DFT results

BCl3 adsorbed on pristine Si0.5Ge0.5(100) with tilted dimers in a p(2×2) arrangement (1.22 nm² of surface per supercell) was studied in r2SCAN+rVV10 (remark: one random arrangement of the alloy), where its nearest-neighbour distance from the molecule's B to surface Ge equals 3.29 angstrom.